First-principles data

DFT (LDA) predicts that MoTi2Cd (space group P4/mmm, no. 123) (cell parameters taken from MgTi2Mo) has a theoretical bandgap energy of 0.00 eV.
DFT-PBEsol predicts that LaEuPo2 (space group P4/mmm) (remark: doubtful) has a DOS near EF (about ±0.4 eV) of 0.950 states/eV per atom and a ΔH_mix relative to EuPo (Fm-3m) and LaPo (Fm-3m) of 3.729 meV atom⁻¹.
DFT-PBEsol predicts that RuYNaH6 (space group F-43m, no. 216) (under biaxial strain of -0.8% in the (111) plane) has an E(ε) − E(0) of 0.566 meV atom⁻¹ and an average in-plane normal stress (+ tensile, − compressive) of -1.238 GPa.
DFT-r2SCAN gives NiAs-type BaO (space group P63/mmc) a low-frequency dielectric constant of 23.4. As measured, BaO (Fm-3m) has a static permittivity of 34 (298 K).